First-principles data

When zinc gallium nitride (Zn$_3$GaN$_3$) (P$\bar{6}$m2, hexagonal) is calculated with DFT-r2SCAN, the theoretical bandgap is 0.00 eV. We ran DFT-HSE06 on TlInSiF$_6$ (Fmm2, orthorhombic) and found that its theoretical bandgap is 3.48 eV. When YBiCo2Se5 (P21/m) is calculated with r²SCAN+U+rVV10, the theoretical bandgap is 1.59 eV. When manganese iridium oxide (MnIr$_2$O$_5$) (C2/c, monoclinic) is calculated with r²SCAN+U, the theoretical bandgap is 0.00 eV. We ran r²SCAN+U on NiPtGeO5 (P-1) and found that its theoretical bandgap is 1.49 eV. We ran r²SCAN+U on MnZr2O5 (Cmcm) and found that its theoretical bandgap is 3.44 eV. When intermetallic Fe$_2$MnAl (P4/mmm, tetragonal) is calculated with DFT-r2SCAN, the theoretical bandgap is 0.00 eV. When copper palladium fluoride (CuPd$_2$F$_6$) (C2/m, monoclinic) is calculated with DFT-r2SCAN, the theoretical bandgap is 1.36 eV.